Computed values

VRu3 (#221), (111) slab, t_film = 8.7 Å by DFT-r2SCAN → density of electronic states g(E) within roughly 0.2 eV on either side of the Fermi level 0.972 states/eV per atom
Mn3IrSi (#198), (001) slab, t_film = 12.5 Å by GAM → density of electronic states g(E) within roughly 0.2 eV on either side of the Fermi level 0.856 states/eV per atom, spin polarization near the Fermi level -20.83 %, max. atomic spin moment m_s 4.024 Bohr magnetons
Ti6AuAs2 (#189) by HISS → density of electronic states g(E) within roughly 0.2 eV on either side of the Fermi level 0.435 states/eV per atom
YIrGe (#62), (010) slab, t_film = 8.5 Å by r2SCAN+SOC → density of electronic states g(E) within roughly 0.2 eV on either side of the Fermi level 0.497 states/eV per atom